crystal; space group; case; theory; remark; result
Mn3FeGe2; Amm2; (100) surface, slab: large; RPBE; -; "adsorption energy of H by RPBE -0.25 eV; adsorption energy of S by RPBE -1.90 eV; adsorption energy of H less that of S by RPBE 1.65 eV"
TaRu2Pt; P4/mmm; -; r²SCAN; -; net magnetic moment 0.00 μB/atom
Sc15SnGe32; Cm; dilute Sn solute; r²SCAN; with the Sn on Ge; "heat of solution of the dopant 0.17 eV; heat of solution of the dopant at saturation 0.17 eV; change of volume by one atom of the dopant 7.5 Å³; binding energy of the dopant with a vacancy 0.15 eV"
La3Pd4Al4; Immm; -; r²SCAN; -; volume 20.7 Å³/atom
CdIn2F4; I4/mmm; -; r²SCAN+rVV10; -; formation energy -1.99 eV/atom
pyrite-type PtP2; Pa-3; -; r²SCAN; -; bulk modulus 192 GPa
Ru4ZnP2(100); Pnma; -; RPBE; -; surface energy 1.41 J/m2
CuCdAlS3; Cm; antimony atom occupying a sulfur lattice site; the study of a defect (r²SCAN, against HSE06's band edges); -; defect's formation energy in mid-gap, under the growth that favours it 1.40 eV